Simulation summary

Within r²SCAN+rVV10, a rearranged form of bare C54-TiSi2(001), after adsorbing 7.7 Cl per nm² (1.57 nm² supercell) (remark: a rebuilt layer, which a real surface needn't reach; from a provisional projection) is found to have a mean ICOHP of the intact back bonds to Si, Ti before the modification (surface Ti bonded to 1 Cl of the added atoms) of -1.85 eV and a mean ICOHP of the intact back bonds to Si, Ti after the modification (surface Ti bonded to 1 Cl of the added atoms) of -1.51 eV.